| compound | symmetry | functional | remark | energy difference ΔE with respect to the P63mc phase [meV atom⁻¹] |
|---|---|---|---|---|
| SiC | P-6m2, No. 187 | WC | doubtful: it includes the strain energy of another functional's geometry | 1268 |
| B1-MoN | - | DFT (LDA) | doubtful: it includes the strain energy of another functional's geometry | 403.1 |